| Crystal | Symmetry | System | Method | Result |
|---|---|---|---|---|
| tetragonal In4PdY5 | No. 123 | (110) surface plane, 7.4 Å film | HSE06 | density of states within about 0.2 eV of the Fermi level 0.614 states/eV per atom |
| hexagonal RhTiAs | No. 189 | (10-10) surface plane, 22.3 Å film | r²SCAN+SOC | density of states within about 0.2 eV of the Fermi level 0.617 states/eV per atom |
| monoclinic Au6PdMg2 | No. 12 | - | PBEsol | density of states within about 0.2 eV of the Fermi level 0.285 states/eV per atom; shear modulus (Hill average) 37.63 GPa; Young's modulus (Hill average) 103.7 GPa; Poisson's ratio (Hill average) 0.377; longitudinal speed of sound in a polycrystal 3.590 km/s; transverse speed of sound in a polycrystal 1.593 km/s |
| tetragonal NiIr4W5 | No. 123 | (110) surface plane, 7.7 Å film | BEEF-vdW | density of states within about 0.2 eV of the Fermi level 0.873 states/eV per atom |
| cubic GaInLa2 | No. 225 | (110) surface plane, 16.2 Å film | HSE12 | density of states within about 0.2 eV of the Fermi level 0.368 states/eV per atom |
| Pt3B2 | R-3c | (10-10) surface, 3.4 Å film | r²SCAN+SOC | density of states within about 0.2 eV of the Fermi level 0.297 states/eV per atom |
| Mg3IrAu2 | P4/mmm | (101) surface, 15.0 Å film | r2SCAN | density of states within about 0.2 eV of the Fermi level 0.365 states/eV per atom |
| TiAuZn2 | Fm-3m | (110) surface, 4.4 Å film | r2SCAN | density of states within about 0.2 eV of the Fermi level 0.941 states/eV per atom |
| Pt2Sn | I4/mmm | - | HSE06 | density of states within about 0.2 eV of the Fermi level 0.291 states/eV per atom; mean Fermi velocity 12.29 10⁵ m/s |
| monoclinic Ga2AsSb | No. 4 | (100) surface plane, 3.8 Å film | PBEsol | density of states within about 0.2 eV of the Fermi level 0.203 states/eV per atom |
| monoclinic Ga2ZnBa8 | No. 12 | (110) surface plane, 11.0 Å film | HSE06 | density of states within about 0.2 eV of the Fermi level 0.845 states/eV per atom |
| triclinic Ni7Co4Fe | No. 2 | (001) surface plane, 12.0 Å film | PBEsol | density of states within about 0.2 eV of the Fermi level 1.113 states/eV per atom; spin polarisation near the Fermi level -70.74 %; largest spin moment on one atom 2.709 μB |
| TiNi2Al | Fm-3m | - | r²SCAN+rVV10 | density of states within about 0.2 eV of the Fermi level 0.819 states/eV per atom; mean Fermi velocity 3.226 10⁵ m/s |
| tetragonal Ag4Pd2Ba | No. 139 | (100) surface plane, 3.5 Å film | r²SCAN+SOC | density of states within about 0.2 eV of the Fermi level 0.704 states/eV per atom |
| orthorhombic BiInCuCo | No. 26 | - | r2SCAN | density of states within about 0.2 eV of the Fermi level 0.679 states/eV per atom |
| tetragonal InPdTiZr | No. 99 | (110) surface plane, 6.4 Å film | PBEsol | density of states within about 0.2 eV of the Fermi level 0.865 states/eV per atom |